Simulation summary

Si (Fd-3m) with Ga on 3.12% of the Si sites (1.5×10²¹ cm⁻³), periodic array of neutral dopants, at the undoped r2SCAN lattice, no spin-orbit coupling
functional: HSE06 on r2SCAN geometries
remark: this method missed its lab check
calculated host band gap change from the same number of free holes alone (jellium countercharge, no dopant atoms): 0.004 eV
optical mass m_opt with the acceptors replaced by host atoms and jellium at the same hole count: 0.393 m_0
unscreened plasma energy of the undoped host at the same hole concentration with a jellium background: 2.33 eV

SiGe:In (F-43m, [In] = 1.5×10²¹ cm⁻³, 6.25% of the Si sublattice), long-range-ordered alloy, regularly spaced neutral dopants, constrained to the pristine r2SCAN cell, no SO coupling
functional: HSE06 on r2SCAN geometries
remark: this method missed its lab check
calculated host band gap change from the same number of free holes alone (jellium countercharge, no dopant atoms): 0.002 eV
optical mass m_opt with the acceptors replaced by host atoms and jellium at the same hole count: 0.348 m_0
unscreened plasma energy of the undoped host at the same hole concentration with a jellium background: 2.41 eV

Si (Fd-3m) with Bi on 3.12% of the Si sites (1.5×10²¹ cm⁻³), periodic array of neutral dopants, at the undoped r2SCAN lattice, no spin-orbit coupling
functional: r2SCAN meta-GGA
remark: the same calculation in HSE06 missed its lab check
calculated host band gap change from the same number of free electrons alone (jellium countercharge, no dopant atoms): -0.016 eV
electron optical mass in the jellium-doped pure host at equal carrier density: 0.368 m_0
unscreened plasma energy ħω_p of the undoped host at the same electron density in jellium: 2.41 eV

bulk SiGe (F-43m) in which 3.12% of the silicon sites are occupied by aluminum (impurity density 7.3×10²⁰ cm⁻³), long-range-ordered alloy, regularly spaced neutral dopants, constrained to the pristine r2SCAN cell, no SO coupling
functional: HSE06 on r2SCAN geometries
remark: this method missed its lab check
calculated host band gap change from the same number of free holes alone (jellium countercharge, no dopant atoms): -0.006 eV
optical mass m_opt with the acceptors replaced by host atoms and jellium at the same hole count: 0.321 m_0
unscreened plasma energy of the undoped host at the same hole concentration with a jellium background: 1.77 eV

bulk Si (Fd-3m) containing Ga_Si defects at a site fraction of 1.56% (7.7×10²⁰ cm⁻³), periodic dopants in the neutral charge state, lattice vectors of the r2SCAN-relaxed undoped host, spin-orbit effects omitted
functional: TASK on r2SCAN geometries
remark: the same calculation in HSE06 missed its lab check
calculated host band gap change from the same number of free holes alone (jellium countercharge, no dopant atoms): 0.017 eV
optical mass m_opt with the acceptors replaced by host atoms and jellium at the same hole count: 0.333 m_0
unscreened plasma energy of the undoped host at the same hole concentration with a jellium background: 1.79 eV

3C polytype of SiC (F-43m) with nitrogen substituting for 3.12% of the carbon at a dopant density of 1.5×10²¹ cm⁻³, periodic dopants in the neutral charge state, lattice vectors of the r2SCAN-relaxed undoped host, spin-orbit effects omitted
functional: LAK on r2SCAN geometries
remark: the same calculation in HSE06 missed its lab check
calculated host band gap change from the same number of free electrons alone (jellium countercharge, no dopant atoms): -0.051 eV
electron optical mass in the jellium-doped pure host at equal carrier density: 0.377 m_0
unscreened plasma energy ħω_p of the undoped host at the same electron density in jellium: 2.35 eV

3C-SiC (F-43m) with Sb on 3.12% of the Si sites (1.5×10²¹ cm⁻³), periodic array of neutral dopants, at the undoped r2SCAN lattice, no spin-orbit coupling
functional: r2SCAN meta-GGA
remark: the same calculation in HSE06 missed its lab check
calculated host band gap change from the same number of free electrons alone (jellium countercharge, no dopant atoms): -0.013 eV
electron optical mass in the jellium-doped pure host at equal carrier density: 0.371 m_0
unscreened plasma energy ħω_p of the undoped host at the same electron density in jellium: 2.37 eV

bulk InAs (F-43m) in which 3.7% of the indium sites are occupied by cadmium (impurity density 6.6×10²⁰ cm⁻³), ordered neutral dopants, r2SCAN+rVV10 lattice parameters of the pristine host, spin-orbit coupling neglected
functional: r2SCAN meta-GGA
remark: the same calculation in HSE06 missed its lab check
calculated host band gap change from the same number of free holes alone (jellium countercharge, no dopant atoms): 0.012 eV
increase in the absorption threshold energy on adding the same number of holes to the undoped host in jellium: 0.442 eV
optical mass m_opt with the acceptors replaced by host atoms and jellium at the same hole count: 0.482 m_0
unscreened plasma energy of the undoped host at the same hole concentration with a jellium background: 1.37 eV

Zr-doped β-Ga2O3 (C2/m, 4.17% of Ga sites substituted, 1.6×10²¹ cm⁻³), periodic neutral impurity centers of C1h symmetry, 6 O in the first coordination shell, pristine r2SCAN lattice vectors, non-SOC calculation
functional: r2SCAN meta-GGA
remark: the same calculation in HSE06 missed its lab check
calculated host band gap change from the same number of free electrons alone (jellium countercharge, no dopant atoms): -0.020 eV
blue shift of the absorption edge of the undoped host at the same electron concentration in jellium: 1.356 eV
electron optical mass in the jellium-doped pure host at equal carrier density: 0.483 m_0
unscreened plasma energy ħω_p of the undoped host at the same electron density in jellium: 2.13 eV

3C polytype of SiC (F-43m) with phosphorus substituting for 3.12% of the silicon at a dopant density of 1.5×10²¹ cm⁻³, periodic dopants in the neutral charge state, lattice vectors of the r2SCAN-relaxed undoped host, spin-orbit effects omitted
functional: LAK on r2SCAN geometries
remark: the same calculation in HSE06 missed its lab check
calculated host band gap change from the same number of free electrons alone (jellium countercharge, no dopant atoms): -0.051 eV
electron optical mass in the jellium-doped pure host at equal carrier density: 0.377 m_0
unscreened plasma energy ħω_p of the undoped host at the same electron density in jellium: 2.35 eV

InP (F-43m) with S on 1.56% of the P sites (3.1×10²⁰ cm⁻³), periodic array of neutral dopants, at the undoped r2SCAN+rVV10 lattice, no spin-orbit coupling
functional: r2SCAN meta-GGA
remark: the same calculation in HSE06 missed its lab check
calculated host band gap change from the same number of free electrons alone (jellium countercharge, no dopant atoms): -0.005 eV

4H-SiC (P63mc) with P on 2.78% of the Si sites (1.3×10²¹ cm⁻³), periodic array of neutral dopants, site beside 4 C (quasi-cubic), at the undoped r2SCAN lattice, site symmetry 3m, no spin-orbit coupling
functional: LAK on r2SCAN geometries
remark: the same calculation in HSE06 missed its lab check; another form is close in energy, and other methods may prefer it
calculated host band gap change from the same number of free electrons alone (jellium countercharge, no dopant atoms): -0.034 eV
electron optical mass in the jellium-doped pure host at equal carrier density: 0.454 m_0
unscreened plasma energy ħω_p of the undoped host at the same electron density in jellium: 2.02 eV